DFT results

crystal  symmetry  method  transverse sound velocity v$_t$ of the polycrystalline aggregate [km/s]  Debye characteristic temperature from elastic data [K]
K2ScSbTeS3  Pm  PBEsol  2.482  276.4
CdHg2ZnTe3S  Cm  PBEsol  1.552  166.6